rSCAN predicts that orthorhombic TaTiWSi6 (Fmm2, No. 42) has a computed E_gap of 0.0 eV.
GGA-PBEsol predicts that GaAlAs2 (P3m1) (+0.5% biaxial strain in the (0001) plane) has a strain energy of 0.480 meV atom⁻¹ and a mean in-plane stress σ_∥ (positive = tensile) of 0.800 GPa.
HSE06 hybrid DFT gives tetragonal Ti2TaLi (P4/mmm, No. 123) a density of states within about 0.2 eV of the Fermi energy of 0.964 states/eV per atom and an avg. Fermi velocity v_F of 2.762 10⁵ m/s.
r2SCAN meta-GGA gives trigonal RbCdLaF6 (P312, No. 149) (remark: doubtful: two programs disagree under PBEsol) a c of 5.627 Å.
HSE06 hybrid DFT predicts that orthorhombic NiPSe (Pmn21, No. 31) has a volume of 16 Å3/atom.
r2SCAN0 predicts that Cd3ZnSe4 (I-42m) has a volume of 27 Å3/atom.
r2SCAN+SOC predicts that CdBe3SeTe3 (Amm2) has a formation energy per atom of -0.5 eV/atom.
PET-OMAD-S (machine-learned potential) predicts that hexagonal Ti2ZnAl3 (P63/mmc, No. 194) has a volume of 15 Å3/atom.
PET-OMAD-S (machine-learned potential) predicts that MgPtCu4 (F-43m) has a volume of 13 Å3/atom.
r2SCAN meta-GGA predicts that rhombohedral BaBi2Al2O7 (R32, No. 155) (+1.5% biaxial strain in the (0001) plane) has a strain energy of 3.528 meV atom⁻¹ and a mean in-plane stress σ_∥ (positive = tensile) of 2.108 GPa.
r2SCAN meta-GGA predicts that Ti2GeSi3 (C2) has a density of states within about 0.2 eV of the Fermi energy of 0.349 states/eV per atom, a Drude plasma energy ħω_p averaged over directions of 5.240 eV and a ⟨ρλ⟩ (orientational average) of 12.45 10⁻¹⁶ Ω m².
PET-OMAD-S (machine-learned potential) predicts that orthorhombic TaMo (Cmmm, No. 65) has a Hill shear modulus of 61.20 GPa, an E_VRH of 167.9 GPa, a Poisson's ratio from the Hill-averaged bulk and shear moduli of 0.372, a polycrystalline P-wave velocity of 4.621 km/s, a transverse sound velocity v_t of the polycrystalline aggregate of 2.087 km/s and an elastic Debye temperature θ_D of 276.0 K.
EAM (force field) gives Pd4Cu3 (R3) a Hill shear modulus of 41.56 GPa, an E_VRH of 114.8 GPa, an elastic tensor component C11 of 236.5 GPa, an elastic tensor component C12 of 131.9 GPa, an elastic tensor component C13 of 115.1 GPa and an elastic tensor component C33 of 251.7 GPa.
DFT-LDA gives tetragonal SrMg2CuGa (I4mm, No. 107) (remark: doubtful: it includes the strain energy of another functional's geometry) a formation energy per atom of -0.2 eV/atom.
HSE06 hybrid DFT predicts that hexagonal TiSn (P63/mmc, No. 194) has a computed E_gap of 0.0 eV.
HSE06 hybrid DFT predicts that cubic Li6OTe2 (Fm-3m, No. 225) has a formation energy per atom of -1.3 eV/atom.